Computed values

| compound | space group | system | method | remark | result |
|---|---|---|---|---|---|
| SiO2 on the polar faces of GaN | - | N atom (bonded to 1 Si at 1.77 Å and 3 Ga at 1.93 to 2.00 Å; bonded to the added Si; 1.6 Å into the GaN from the interface at the Ga face (0001) of GaN) at a Ga dangling bond (backed by three N) with Si in place of the Ga (charge +1; spin moment 1 μB; 0.9 Å into the GaN from the interface at the Ga face (0001) of GaN) in a stack | r2SCAN ΔSCF on HSE06 geometries | atoms' shifts narrowly missed their lab check; one small model of the interface; the mean of any spin-split line | N 1s BE shift vs. the same atom without the defect 1.12 eV |
| wurtzite GaN | - | calcium-zinc pair (Ca_Ga–Zn_Ga), charge -1, spin 1/2, about Cs symmetry, nucleus: Ga with 4 N at 1.91 to 1.96 Å, 3.42 Å from the atom with the most spin, mean of 2 alike | PBEsol on HSE06 geometries | - | nuclear quadrupole coupling constant (NQCC) of gallium-69 -10.7 MHz; net unpaired spin inside the atomic Voronoi polyhedron -0.001 electrons |
| H-covered Si(111) | - | neutral N atom on Si's site, periodic surface cell, 1.15 nm² | r2SCAN+rVV10 | this method missed its lab check | segregation energy from the eighth atomic layer to the top atomic layer, with that site's H gone to the gas as ½ H2 (negative if favourable) -1.00 eV |
| GaP | F-43m | substitutional O on the P site at the Ga-core 30° Shockley partial, Burgers vector 1/6⟨112⟩, line along ⟨110⟩, glide plane (111), core structure: glide set, with its core atoms paired along the line, one defect per 15.4 Å of line | dielectric-dependent r2SCAN hybrid on r2SCAN geometries | the same calculation in r2SCAN missed its lab check in Si; includes the potential of a charged line, which depends on the cell | defect–dislocation binding energy for q = +1, positive for attraction 0.91 eV |
| (110)-oriented BaTiO3/BaZrO3 perovskite superlattice | - | 3 and 1 cation planes in turn, stress-free, space group Pmm2 | r2SCAN+rVV10 | not checked against measurements | largest O displacement magnitude u_max from ideal positions 0.09 Å |
| Ni(CH2CHCH2)2* dissociation into Ni(CH2CHCH2)(CH2CCH2)* and H* on Si-terminated NiSi2(111) with 7.8 preadsorbed Cl atoms per nm² | - | cell cross-section 1.15 nm^2 | harmonic transition-state theory on RPBE//rev-vdW-DF2 | it may split as it lands; the surface itself rearranges; the layer rearranges into a higher form than its reference, and a lower one may exist; may be too fast, as any rise to the separated fragments isn't counted | base-10 logarithm of the forward reaction rate constant in s⁻¹ at 200 °C -28.4; base-10 logarithm of the forward reaction rate constant in s⁻¹ at 300 °C -21.4; base-10 logarithm of the forward reaction rate constant in s⁻¹ at 400 °C -16.5 |
| gas-phase ion-pair formation e⁻ + TeMe(NHtBu) → Te(NHtBu)⁺ + CH3⁻ + e⁻ | - | - | CCSD(T)//ωB97X-D3(BJ) | not checked against measurements; a ground state's spin is unsure | thermochemical threshold E_th(0 K) 9.50 eV |
| the reaction AlH(CH3)2* → AlH(CH3)* + CH3* on Al-terminated Al3Ta(110) precovered with 8.6 CH3O per nm² | - | 1.4 nm² cell | rev-vdW-DF2 | this method missed its lab check on clean surfaces' barriers; the surface itself rearranges; the layer rearranges into a higher form than its reference, and a lower one may exist; an adsorbed state may be short-lived; the layer has a lower arrangement that the search missed; only an estimate, as no saddle converged | reaction barrier measured from the adsorbed reactant 1.11 eV |
| α-cristobalite SiO2(101) with 4.9 single silanols per nm² | - | band of the torsion of OH bonded to Si (mixed with the bend of OH bonded to Hf; one mode per cell) at the reacting site after the step O-Hf(C5H5)(OH)2* + H2O → O-Hf(OH)3* + CpH (earlier: HfCp(NMe2)3 binds at O-H and loses NMe2 as HNMe2, then H2O replaces the grafted group's NMe2 with OH, releasing HNMe2 (twice)), 1.6 nm² cell | rev-vdW-DF2 | not checked against measurements; the product may have lower forms | infrared band strength per cell for out-of-plane polarisation 2.4 km/mol |
| perovskite cell of 8 CaTiO3 units with co-substitution of 6 Ca by Sr and 6 Ti by Hf | - | SG P1, 1 SQS cell, unstressed, pc axes a ≤ b ≤ c | PBEsol on r2SCAN+rVV10 geometries | not checked against measurements | average hafnium Born charge along a 5.91 e; average Born dynamical charge of Hf along b 5.89 e; average Born effective charge of Hf along the c axis 5.69 e; average titanium Born charge along a 5.96 e; average Born dynamical charge of Ti along b 5.94 e; average Born effective charge of Ti along the c axis 5.61 e |
| MoSi2 | I4/mmm | Pd on Mo's site | PBEsol on r2SCAN geometries | not checked against measurements; may not be converged with the cell's size | dissolution energy of Pd with elemental bulk Pd and Mo as reference states 2.05 eV |
| the aqueous cleavage of the Ge-H bond of Ge(GeH3)(SiH3)2-H (a cluster model of SiGe) by HF | - | 3 further explicit waters, etchant at 1 mol/L, direct path with no adduct | ωB97M-V/SMD//B3LYP-D4 | this method missed its lab check | reactant-complex free energy at 25 °C, referenced to the free reactants 30.9 kJ/mol; G(TS) − ΣG(isolated reactants) at 25 °C for Ge–F formation and Ge–H scission with H transfer 149.5 kJ/mol; ΔG_PC relative to isolated reactants (T = 25 °C) 19.4 kJ/mol |
| 4H-SiC | - | arsenic-scandium pair (As_Si–Sc_Si), 4H, 0 charge state, two Si sites coordinated by 4 C (1.89–1.90 Å) and by 4 C (1.88–1.89 Å) respectively | r2SCAN meta-GGA | such values missed their lab check | initial-state Si 2p core-level binding energy shift relative to the pristine crystal for an atom 4.0 Å from the defect center 0.17 eV; ΔE_B(Si 2p) relative to the perfect crystal (initial state, mean of 2 atoms 4.1 Å from the defect centre) -0.21 eV; initial-state C 1s core-level binding energy shift relative to the pristine crystal for an atom 4.4 Å from the defect center 0.15 eV; initial-state Si 2p core-level binding energy shift relative to the pristine crystal for an atom 4.6 Å from the defect center -0.23 eV |
| α-phase Ga2O3 (space group R-3c) with 4.17% of the O atoms replaced by Cl (2.6×10²¹ cm⁻³) | - | non-SOC calculation, ordered array of neutral impurities, host at its undoped r2SCAN lattice constants | TASK on r2SCAN geometries | the same calculation in HSE06 missed its lab check | calculated change in E_g with doping (host-like valence edge to host-like conduction edge) 0.001 eV |
| aqueous Si-N acid hydrolysis of SiF3-N(SiH3)2 (SiN cluster model) with H3O⁺ | - | 2 extra explicit H2O, [etchant] = 1 M, associative pathway | r2SCAN-D4/SMD//B3LYP-D4 | this method missed its lab check; in ωB97M-V/SMD it lies below a neighboring minimum, so is no barrier from that side | Gibbs free energy of TS3 (H transfer) relative to the separated reactants at 25 °C 29.1 kJ/mol |
| RuSi | Pm-3m | tin interstitial defect (Sn_i) | optB86b-vdW on r2SCAN geometries | not checked against measurements; it pushes an atom of Si off its site | Sn defect formation energy (reference: elemental bulk Sn) 7.88 eV |
| O vacancy with 2 N in place of 2 O beside it near the interface of Al2SiO5 on GaN(0001) | - | 0.8 Å inside the a-Al2SiO5 layer, measured from interface 1 with the Ga-face (0001) of GaN | r2SCAN meta-GGA | one site in one model; includes a wider rearrangement of the stack; its depth differs with its charge; the same calculation in HSE06 missed its lab check | 0/-1 trap level above the GaN valence band edge 2.08 eV; -1/-2 trap level above the GaN valence band edge 2.19 eV |
| hydroxylated α-Al2O3(0001), with 15.3 bridging OH per nm² | - | band of the antisymmetric C-H stretch of CH2 bonded to C and Zn (mixed with the antisymmetric C-H stretch of CH3 bonded to C; one mode per cell) at the reacting site after the step O-SiMe3* + ZnEt2 → O-ZnEt* + SiMe3Et (earlier: SiMe3(NMe2) binds at O-H and loses NMe2 as HNMe2), 1.4 nm² cell | r2SCAN+rVV10 | the product may have lower forms | mean length of the bonds involved in the stretch 1.096 Å; bond-parallel Cartesian force constant k_∥ between the two bonded atoms 29.2 eV/Å²; contribution of the assigned motion to the band 63 % |
| baddeleyite (ZrO2) | - | chlorine-tantalum pair (Cl_O–Ta_Zr), charge 0, spin 1, on the O site with 3 Zr at a mean 2.09 Å, about C1 symmetry, nucleus: Zr with 6 O at 2.03 to 2.26 Å and 1 Cl at 2.61 Å, 3.63 Å from the atom with the most spin | r2SCAN on HSE06 geometries | - | net unpaired spin inside the atomic Voronoi polyhedron 0.011 electrons |
| β-Si3N4(0001) with 6.0 NH2 and 6.0 NH per nm² | - | etch step (*N)ZrF3 + HCl(g) → *NH + ZrClF3(g) (HCl breaking the last Zr-N back bond; once the site has reacted with 2 HF; Zr in place of the reacting Si atom; the site also has a dative bond to *NH2), 1.50 nm² cell | r2SCAN+rVV10 | - | vacuum-referenced highest occupied eigenvalue of the slab prior to the step -5.08 eV; vacuum-referenced lowest unoccupied eigenvalue of the slab prior to the step -1.20 eV; vacuum-referenced energy of the slab's highest occupied state after reaction and desorption of any volatile product -4.28 eV; vacuum-referenced energy of the slab's lowest unoccupied state after reaction and desorption of any volatile product -0.55 eV |
| wurtzite AlN | P6_3mc | carbon-zinc pair (C_N–Zn_Al), charge state 0 | r2SCAN meta-GGA | such values missed their lab check; the ground state's spin is unsure | ΔE_B(N 1s) relative to the perfect crystal (initial state, mean of 3 atoms 2.5 Å from the defect centre) 0.09 eV; ΔE_B(N 1s) relative to the perfect crystal (initial state, mean of 3 atoms 3.9 Å from the defect centre) 0.24 eV; initial-state N 1s core-level binding energy shift relative to the pristine crystal for an atom 4.0 Å from the defect center 0.16 eV |
| bare (10-10) facet of hexagonal wurtzite ZnO | - | C atom (in CH3; bonded to 3 H, and to Zn of the surface) of the adsorbed product of the step AlMe3 → AlMe2* + Me*, adsorption density 0.75 nm⁻² | PBEsol ΔSCF on r2SCAN+rVV10 geometries | its lab check passed, but had no case like this; the product may have lower forms | C 1s core ionization energy (relative to the vacuum level of the surface with no adsorbate, calibrated using one experimental peak) 288.03 eV |
| AlGa7As8 | F-43m | iridium atom occupying an aluminum lattice site (Ir_Al), chemically ordered alloy | HSE06 hybrid DFT | a lower state may be missing; unreliable, as a larger cell changes the relaxation energy greatly | lattice reorganization energy λ (e⁻ capture, initial q = +1) 0.18 eV; mean phonon energy ħω for electron capture at q = +1 20 meV |
| cleavage of the Sn–O bond by aqueous OH⁻ in the Sn(OH)-OSnOH cluster model of SnO | - | reactants plus 3 explicit H2O, etchant conc. 1 M, hydrolysis route | ωB97M-V/C-PCM//B3LYP-D4 | this method missed its lab check; the change with temperature is unreliable; rough, as its top isn't a saddle; the metal has fewer neighbors than in many solids, so may react far more easily than its film; the metal may hold too few waters; ωB97M-V's barriers on metals are below measured ones; forms with a further bridge, which can be much lower, were left out | base-10 logarithm of the per-bond Eyring rate in s⁻¹ at 80 °C and an etchant concentration of 1 mol L⁻¹ 7.3 |
| gas-phase ligand exchange between HfCl4 and GeH4 to form HfHCl3 and GeH3Cl | - | - | PBE0-D3(BJ)//ωB97X-D3(BJ) | not checked against measurements | activation enthalpy ΔH‡ at 298 K for the singlet pathway from isolated reactants 133.3 kJ/mol |
| clean anatase TiO2(101) | - | surface Ti atom (bonded to 5 O, and to Br of the adsorbate; 0.8 Å below the adsorbate-free surface's top heavy atom) beside intact adsorbed HBr, adsorption density 0.86 nm⁻² | r2SCAN ΔSCF on r2SCAN+rVV10 geometries | its lab check passed, but had no case like this; its calibration, in a metal, may not carry over; at best metastable, as a reacted form is lower; less sure for a transition metal in a compound | Ti 2p3/2 core ionization energy (relative to the vacuum level of the surface with no adsorbate, calibrated using one experimental peak) 463.32 eV |
| amorphous In-Ga-O with In:Ga = 1:1 | - | O atom (bonded to 2 In and 1 Ga; 3.05 Å from the defect) at an O vacancy (charge 0; the missing O was bonded to 1 In and 2 Ga; nearest metals Ga at 1.4 Å, In at 1.9 Å, Ga at 2.2 Å, In at 3.6 Å and Ga at 3.7 Å) | r2SCAN meta-GGA | not checked against measurements; a learned potential made the glass; with the core hole its sign may differ | O 1s binding energy shift in the initial-state approximation, relative to the O mean in the pristine film 0.18 eV; initial-state oxygen 1s core-electron binding energy minus that of the same atom without the defect 0.12 eV |
| one P guest atom on free-standing monolayer 1H-WSe2 with a top-and-bottom pair of V_Se (closest possible) | - | - | RPBE-D3(0) on r2SCAN+rVV10 geometries | r2SCAN+rVV10 missed the one such barrier measured; bonds of the sheet break open; partly strain, at r2SCAN+rVV10's lattice constant | energy of the penetration transition state with respect to the isolated atom -2.98 eV; relative energy of the penetration transition state, pristine-sheet adatom reference -2.45 eV |
| reaction of W(CH3)6 with HBr to form W(CH3)5Br and CH4 in the gas phase | - | - | ωB97M-V//ωB97X-D3(BJ) | this method missed its lab check on activation energies | activation enthalpy ΔH‡ at 298 K for the singlet pathway from isolated reactants 30.0 kJ/mol |
| TiRu | Pm-3m | potassium diffusion via vacancies, at a Ru lattice site with a paired Ru vacancy, rich limits bounded by the pure elements or by spontaneously forming vacancies, no competing compounds included | r2SCAN meta-GGA | this method missed its lab check; diffusion in real samples may be far faster | diffusion activation energy at the equilibrium vacancy concentration under Ru-rich conditions 6.42 eV; diffusion activation energy at the equilibrium vacancy concentration under Ti-rich conditions 4.73 eV |
| 2H-WSe2:O (P63/mmc, 6.25% Se-site substitution, [O] = 2.0×10²¹ cm⁻³) | - | layered crystal in bulk form, neutral dopant superlattice, r2SCAN+rVV10 cell parameters of the undoped host, SOC excluded | HSE06 on r2SCAN+rVV10 geometries | not checked against measurements | rms electron–impurity matrix element times supercell volume at momentum transfer 1.10 Å⁻¹, 0.03 eV from the band edge 31 eV Å³ |
| elementary step SiF(ads) + H(ads) → HF(ads) + Si(ads) on Rh(100) | - | - | RPBE//rev-vdW-DF2 | - | reaction barrier referenced to the separately adsorbed reactants 2.15 eV |